1. bare Pt(111) surface, C atom (bonded to 3 H and C) of intact adsorbed EtOH, surface coverage 0.94 nm⁻²: r2SCAN ΔSCF on r2SCAN+rVV10 geometries C 1s binding energy (referenced to the Fermi level, calibrated to one measured line) 284.06 eV